Computed values

α-cristobalite SiO2(101) surface with 4.9 single silanol groups per nm², band of the Si-O stretch of OH bonded to Hf and Si (one mode per cell) at the reacting site after the step O-H* + HfI4 → O-HfI3* + HI, 1.6 nm² supercell
functional: DFT-PBEsol
remark: not checked against measurements; the product may have lower forms; less sure, as it couples to atoms that were held
infrared intensity (per cell, field normal to the surface): 36 km/mol

Si3N4 (amorphous, surface NH2: 4.3 nm⁻², surface NH: 4.3 nm⁻²), band of the Si-N stretch of NH bonded to two Si (mixed with the Si-N stretch of NH2 bonded to Si; one mode per cell) at the reacting site before the step N-H* + Hf(NMe2)4 → N-Hf(NMe2)3* + HNMe2, 1.2 nm² supercell
functional: DFT-PBEsol
remark: not checked against measurements; one small patch, and a learned potential made the glass; rough, from few k-points
infrared intensity (per cell, summed over both in-plane directions): 270 km/mol

hydrogen-terminated Si(001) 2×1 surface, band of the bend of SiH bonded to two Si and Sn (the higher in wavenumber of 2 such; one mode per cell) at the reacting site after the step H* + H* → H2(g) (at neighbouring atoms of two dimers in one row (Si-H and Sn-H)), 2.4 nm² supercell
functional: rev-vdW-DF2
remark: not checked against measurements; the product may have lower forms
infrared intensity (per cell, field normal to the surface): 0.0 km/mol